{"formula": "ScCs2Br5", "sg": "Cmcm, no. 63", "xc": "r2SCAN+rVV10", "crystal density [g cm⁻³]": 3.80, "E_hull (compound itself excluded from the hull) [meV per atom]": 23, "E_coh [eV atom⁻¹]": 3.70}